barium plutonium chloride (Ba4PuCl10) (space group I4/m); r2SCAN+rVV10; electron density-of-states effective mass: 0.66 m_e; electron effective density of states (Nc) at 300 K: 1.3e+19 cm⁻³; energy distance to the next-lowest conduction band with the same spin orientation: 0.23 eV; spin splitting between the conduction band edges: 0.11 eV; DOS effective mass m*_DOS (holes): 19 m_e; valence band effective density of states N_v at 300 K: 2.1e+21 cm⁻³
C18H15ClN2 (space group P-1); r2SCAN+rVV10; electron density-of-states effective mass: 10 m_e; electron effective density of states (Nc) at 300 K: 8e+20 cm⁻³; energy separation to the next conduction band: 0.09 eV; valence-band hole effective mass: 4.8 m_e; DOS effective mass m*_DOS (holes): 5.4 m_e; valence band effective density of states N_v at 300 K: 3.2e+20 cm⁻³
lithium scandium neptunium sulfide (LiScNpS4) (space group Imma); r²SCAN; electron density-of-states effective mass: 12 m_e; electron effective density of states (Nc) at 300 K: 1e+21 cm⁻³; energy distance to the next-lowest conduction band with the same spin orientation: 0.00 eV; valence-band hole effective mass: 4.5 m_e; DOS effective mass m*_DOS (holes): 3.9 m_e; valence band effective density of states N_v at 300 K: 1.9e+20 cm⁻³
V2CuBaNa2O8 (space group C2/c); r²SCAN; electron density-of-states effective mass: 21 m_e; electron effective density of states (Nc) at 300 K: 2.4e+21 cm⁻³; energy distance to the next-lowest conduction band with the same spin orientation: 0.00 eV; valence-band hole effective mass: 32 m_e; DOS effective mass m*_DOS (holes): 18 m_e; valence band effective density of states N_v at 300 K: 1.9e+21 cm⁻³